Co7Ni5Pd4 (No. 25)
functional: r²SCAN
E_f: 0.06 eV atom⁻¹

Co4FeMn5 (No. 123)
functional: optPBE-vdW
remark: doubtful: it includes the strain energy of another functional's geometry
E_f: 0.00 eV atom⁻¹